An In atom (bonded to 5 O at 2.06 to 2.25 Å) in amorphous InGaZnO4 of low density (5.53 g/cm³) (defect-free, quenched sample 7) was studied in HSE06 on r²SCAN geometries (remark: such values missed their lab check, which had only other elements; a learned potential made the glass), where its quadrupole coupling C_Q of ¹¹⁵In equals 147 MHz.
An In atom (bonded to 6 O at 2.05 to 2.47 Å) in In-Ga-Zn oxide (amorphous, 3:1:1 metal atomic ratio) (melt-quench model no. 4, without defects) was studied in DFT-r2SCAN (remark: such values missed their lab check, which had only other elements; a learned potential made the glass), where its quadrupole coupling C_Q of ¹¹⁵In equals 202 MHz and its field-gradient asymmetry η equals 0.47.
An In atom (bonded to 6 O at 2.07 to 2.63 Å) in In-Ga-Zn oxide (amorphous, 5:1:6 metal atomic ratio) (melt-quench model no. 3, without defects) was studied in LAK on r²SCAN geometries (remark: such values missed their lab check, which had only other elements; a learned potential made the glass), where its quadrupole coupling C_Q of ¹¹⁵In equals -313 MHz.
Within r²SCAN with semicore states, an In atom (bonded to 5 O at 2.05 to 2.25 Å) in amorphous indium-zinc oxide (1:1 In:Zn) (melt-quench model no. 4, without defects) (remark: such values missed their lab check, which had only other elements; a learned potential made the glass) is found to have a quadrupole coupling C_Q of ¹¹⁵In of 149 MHz.
An In atom (bonded to 6 O; 2.61 Å from the defect) at interstitial H (charge -1; as a hydroxyl; nearest metals In at 2.6 Å, In at 2.7 Å, In at 3.0 Å, Zn at 3.0 Å and In at 3.2 Å) in In-Ga-Zn oxide (amorphous, 4:2:3 metal atomic ratio) was studied in HSE06 on r²SCAN geometries (remark: such values missed their lab check, which had only other elements; a learned potential made the glass; metals trap two of the electrons, and in HSE06 such forms are almost never as stable as charge +1), where its quadrupole coupling C_Q of ¹¹⁵In equals 171 MHz.
An In atom (bonded to 6 O; 2.60 Å from the defect) at interstitial H (charge -1; as a hydroxyl; nearest metals Zn at 2.2 Å, In at 2.4 Å, In at 2.6 Å, In at 2.7 Å and Ga at 3.0 Å) in In-Ga-Zn oxide (amorphous, 3:1:2 metal atomic ratio) was studied in DFT-r2SCAN (remark: such values missed their lab check, which had only other elements; a learned potential made the glass; metals trap two of the electrons, and in HSE06 such forms are almost never as stable as charge +1), where its quadrupole coupling C_Q of ¹¹⁵In equals -217 MHz and its field-gradient asymmetry η equals 0.48.
An In atom (neighbours O at 2.11, 2.15, 2.21, 2.25 and 2.31 Å; H at 1.90 Å; nearest metal In at 3.18 Å; 1.9 Å from the defect) at interstitial H (charge -1; as H on metal; nearest metals In at 1.9 Å, In at 2.0 Å, In at 2.8 Å, In at 2.8 Å and In at 3.1 Å) in non-crystalline In2O3 was studied in HSE06 on r²SCAN geometries (remark: such values missed their lab check, which had only other elements; a learned potential made the glass; usually not the lowest form at this charge; includes a lasting rearrangement of the glass), where its quadrupole coupling C_Q of ¹¹⁵In equals -197 MHz and its field-gradient asymmetry η equals 0.64.
Within LAK on r²SCAN geometries, an In atom (bonded to 6 O at 2.12 to 2.46 Å) in In-Ga-Zn oxide (amorphous, 2:2:1 metal atomic ratio) (melt-quench model no. 4, without defects) (remark: such values missed their lab check, which had only other elements; a learned potential made the glass) is found to have a quadrupole coupling C_Q of ¹¹⁵In of 204 MHz.
An In atom (bonded to 5 O; 3.04 Å from the defect) at an O vacancy holding one H (charge -1; as H on metal; the missing O was bonded to 1 In and 2 Ga; nearest metals Ga at 1.8 Å, In at 2.1 Å, Ga at 2.7 Å, In at 3.2 Å and Zn at 3.3 Å) in amorphous In-Ga-Zn oxide (In:Ga:Zn = 2:1:1) was studied in DFT-r2SCAN (remark: such values missed their lab check, which had only other elements; a learned potential made the glass; it may ionize in a larger cell; metals trap two of the electrons, and in HSE06 such forms are almost never as stable as charge +1; includes a lasting rearrangement of the glass), where its quadrupole coupling C_Q of ¹¹⁵In equals 231 MHz and its field-gradient asymmetry η equals 0.55.
Within LAK on r²SCAN geometries, an In atom (bonded to 4 O; to 5 O without the defect; 2.62 Å from the defect) at an O vacancy (charge 0; the missing O was bonded to 2 In and 1 Ga; nearest metals Ga at 1.8 Å, In at 2.1 Å, In at 2.6 Å, In at 3.1 Å and In at 3.2 Å) in In-Ga-Zn oxide (amorphous, 10:1:1 metal atomic ratio) (remark: such values missed their lab check, which had only other elements; a learned potential made the glass; it may ionize in a larger cell; the sign means little, as η is near 1) is found to have a quadrupole coupling C_Q of ¹¹⁵In of -220 MHz.
An In atom (bonded to 5 O; to 6 O without the defect; 2.97 Å from the defect) at interstitial H (charge -1; as H on metal; nearest metals Ga at 1.5 Å, In at 3.0 Å, In at 3.0 Å, Ga at 3.1 Å and Ga at 3.2 Å) in amorphous indium-gallium oxide (1:2 In:Ga) was studied in DFT-r2SCAN (remark: such values missed their lab check, which had only other elements; a learned potential made the glass; usually not the lowest form at this charge), where its quadrupole coupling C_Q of ¹¹⁵In equals -305 MHz and its field-gradient asymmetry η equals 0.47.